DFT results

Within r²SCAN, Sc5Al2Sb (I4/mcm) is found to have a shear modulus μ of 47.0 GPa, a Young's modulus (Y) of 116 GPa, a Poisson's ratio of 0.23, a theoretical density of 3.81 g/cc, a bulk modulus under hydrostatic loading of 72.2 GPa and a Ranganathan–Ostoja-Starzewski anisotropy index of 0.98. Sr2Cu4GaSi3 (P-4m2) was studied in r²SCAN, where its shear modulus μ equals 50.5 GPa, its Young's modulus (Y) equals 127 GPa, its Poisson's ratio equals 0.25, its theoretical density equals 5.53 g/cc, its bulk modulus under hydrostatic loading equals 85.2 GPa and its Ranganathan–Ostoja-Starzewski anisotropy index equals 0.46. Within r²SCAN, Sc4Pt3In (P4/mmm) is found to have a shear modulus μ of 42.0 GPa, a Young's modulus (Y) of 113 GPa, a Poisson's ratio of 0.35, a theoretical density of 9.75 g/cc, a bulk modulus under hydrostatic loading of 126 GPa and a Ranganathan–Ostoja-Starzewski anisotropy index of 0.90. Within r²SCAN, CoNi9Rh2 (P4/mmm) is found to have a shear modulus μ of 102 GPa, a Young's modulus (Y) of 266 GPa, a Poisson's ratio of 0.30, a theoretical density of 9.76 g/cc, a bulk modulus under hydrostatic loading of 221 GPa and a Ranganathan–Ostoja-Starzewski anisotropy index of 0.74.